HSE06 ΔSCF on r2SCAN+rVV10 geometries predicts that an S atom (bonded to 3 O and C) of intact adsorbed MeSO3H on dried a-SiO2 slab with a free OH coverage of 1.4 nm⁻² and strained Si exposed at the surface (adsorbed at an areal density of 0.69/nm²) (remark: its lab check passed, but had no case like this; one small patch, and a learned potential made the glass; the surface is metastable, as it has a lower form; at best metastable, as a reacted form is lower) has a S 2p3/2 core-electron binding energy (CEBE) from the adsorbate-free substrate's vacuum level on a scale anchored to one measured line of 175.99 eV.